First-principles data

formula, space group, theory, volume [Å³/atom]
K₂Au₃Tl, P6₃/mmc, r²SCAN, 25.4